First-principles data

AuNiTe (space group P4/nmm) / r2SCAN+rVV10 / density of electronic states g(E) within roughly 0.2 eV on either side of the Fermi level 0.466 states/eV per atom
O7Sc2Si2 (space group P21/c), lattice parameters set to Y2Si2O7 values / r2SCAN / minimum optical phonon frequency ω_min at the Γ point (imaginary modes negative) 74.35 1/cm / mean electronic dielectric constant ε_∞ 3.314 / n_∞ (orientational average) 1.821 [measured: unstrained O7Sc2Si2 (thortveitite, C2/m): refractive index 1.756 (single crystal, at 589 nm, least principal value)]
AgAlTe3Zn (space group P1) / r2SCAN / highest Γ-point phonon frequency of the simulation cell 328.8 1/cm
AlInN4Sc2 (space group Pm) / PBE0 / V/N 13.4 A^3/atom
Ba2Ca6La3Sr (space group I4mm) / r2SCAN+rVV10+SOC / E_form 0.08 eV/atom
O8SnSr6 (space group Fm-3m) / PET-OMAD-S (machine-learned potential) / V/N 17.0 A^3/atom
Ag2AlGaO4 (space group Pmma) / PBEsol / electron band mass 0.40 m₀
Ag3Pt (space group Pm-3m), +2% [001] uniaxial strain / EAM (force field) / strain energy 1.377 meV atom⁻¹ / uniaxial stress (+ tensile, − compressive) 1.376 GPa
CdZn2In2O6 (space group R3m), -3% biaxial strain in the (11-20) plane / HSE06 / minimum optical phonon frequency ω_min at the Γ point (imaginary modes negative) 41.50 1/cm
LaMg6Zr (space group P4/mmm) / r2SCAN-L / E_form -0.02 eV/atom
Ba2TlVO6 (space group I4/m) / PBEsol / V/N 13.8 A^3/atom
Al3FeIr2 (space group P4/mmm) / r2SCAN+SOC / net magnetization 0.02 μ_B/atom
CsF3Ta (space group Pm-3m) / PBEsol (remark: doubtful: a missing or small moment may come from starting with too little spin, or none) / density of electronic states g(E) within roughly 0.4 eV on either side of the Fermi level 0.890 states/eV per atom
Be3MgS2Se2 (space group R3m) / LAK / m_h* (harmonic average over directions) 0.636 m₀
Ge2NiPdSi2 (space group R-3m) / PBEsol / B_0 133 GPa
F3NSr3 (space group Pm-3m) / LDA / B_0 73 GPa